{"compound": "V_O in a monoclinic-HfO2(010) stack between Mo(110) electrodes", "system": "interface #1, 6.7 Å from the electrode's outermost atomic layer, in the monoclinic phase of HfO2, CN = 4 (Hf), 9.4×10¹³/cm²", "method": "LAK", "remark": "one site in one model", "charge state adopted at the electrode's Fermi energy [e]": 0.00, "defect-induced gain in Bader electrons of the electrode": 0.01}
{"compound": "Ti on the Hf sublattice in amorphous HfO2/amorphous SiO2 between TiN(001) electrodes with 1.7 excess O per square nanometre", "system": "11.4 Å from the electrode's outer plane at interface 1 (with the amorphous HfO2) and 0.8 Å from the boundary between the oxides, in the amorphous HfO2, at a site bonded to 6 O, 8.6×10¹³ per cm²", "method": "r2SCAN meta-GGA", "remark": "one site in one model; the charge is unsure", "charge state adopted at the electrode's Fermi energy [e]": -1}
{"compound": "C on O's site in a stack of monoclinic HfO2(010) between TiN(001) electrodes with 7.5 more O per nm²", "system": "9.9 Å from the electrode's outer plane at interface 1, in the monoclinic HfO2, at a site bonded to 3 Hf, 9.4×10¹³ per cm²", "method": "HSE06 hybrid DFT", "remark": "one site in one model", "charge state adopted at the electrode's Fermi energy [e]": -1, "defect-induced gain in Bader electrons of the electrode": -0.37, "nearest-neighbor distance of the C atom, to Hf [Å]": 2.060, "net Bader charge of the C atom [e]": -1.51}